Calculated properties

rev-vdW-DF2 gives the reaction Al(hfac)I2* → AlI2* + hfac* on Al-terminated θ-CuAl2(001) (hfac: hexafluoroacetylacetonate) a d$_{TS}$(Al-O), breaking bond of 3.25 Å, a ν‡ (magnitude of the imaginary frequency, fixed slab) of 15 1/cm, a net charge on the adsorbate at the saddle point (Bader partitioning) of -3.20 e and a change in forward activation energy on including zero-point energy of -0.02 eV.